Computed values

monoclinic HfO$_2$ in P2$_1$/c, no. 14, W$_\text{i}$ center, ground-state configuration in each charge state | HSE06 (remark: the spin is unsure; not checked against measurements) | defect relaxation volume for q = 0 12.0 Å^3 | biaxial strain coefficient of the formation energy, (001) plane, tensile strain positive, charge state q = 0 -235 meV/% | formation energy change per unit tensile strain under [100] uniaxial stress, defect charge 0 -113 meV/%